Calculated properties

At the r2SCAN level, LiLa2RuO6 in C2/m shows a magnetic moment of 0.30 μB per atom. At the PBEsol level, BaLuFe2O5 (barium lutetium iron oxide) in P4/mmm, no. 123 shows a magnetic moment of 0.76 μB per atom.